DFT results

At the rev-vdW-DF2 level, CH₃ on F/Mo(321) at an F precoverage of 10.8 atoms/nm² (1.11 nm² cell) shows a minimum bond length from adsorbed-species carbon to surface molybdenum of 2.32 angstrom and a maximum C-H bond length within the adsorbate of 1.11 angstrom.